Computed values

## MnNiLiO4 (Imma, orthorhombic)
PBE+U results
highest spin moment of any atom: 3.130 μ_B

## CoKO2 (Cmme, orthorhombic), +2% (110) biaxial strain
DFT-PBEsol results
highest spin moment of any atom: 2.542 μ_B
strain energy: 4.498 meV/atom
direction-averaged in-plane stress σip (positive for tension): 2.699 GPa

## V3WO8 (Pmmm, orthorhombic)
DFT-PBE results
remark: doubtful
highest spin moment of any atom: 1.553 μ_B

## VTa2Mg2O8 (C2/c, monoclinic)
DFT-r2SCAN results
highest spin moment of any atom: 2.570 μ_B

## Cr2MgTe4 (Fd-3m, cubic), at p = 5 GPa
DFT-HSE06 results
highest spin moment of any atom: 3.332 μ_B

## NiTeO3F (P21/c)
PBE+U results
highest spin moment of any atom: 1.780 μ_B

## RbCoW2O8 (C2/m)
PBE+U results
highest spin moment of any atom: 3.180 μ_B

## LiMn3F7 (C2/c)
PBE+U results
highest spin moment of any atom: 4.670 μ_B

## Ni3ZnO4 (R-3m, rhombohedral), +2% (0001) biaxial strain
PBE0 results
highest spin moment of any atom: 1.659 μ_B

## Rb3V2F9 (P63/mmc)
DFT-r2SCAN results
highest spin moment of any atom: 1.870 μ_B

## CrAg5O4 (Pmn2_1, orthorhombic)
DFT-r2SCAN results
highest spin moment of any atom: 1.790 μ_B

## Ti2ZnNiO6 (R3, rhombohedral)
r2SCANh results
highest spin moment of any atom: 1.694 μ_B

## MnTh2N3 (C2/m, monoclinic)
DFT-HSE06 results
highest spin moment of any atom: 3.166 μ_B

## FeAgKO2 (Cccm, orthorhombic)
DFT-r2SCAN results
highest spin moment of any atom: 3.790 μ_B

## GaRu3 (P6_3/mmc, hexagonal)
DFT (LDA) results
highest spin moment of any atom: 0.000 μ_B

## TaNb2VSe8 (Cmmm, orthorhombic)
DFT-PBE results
remark: doubtful
highest spin moment of any atom: 1.457 μ_B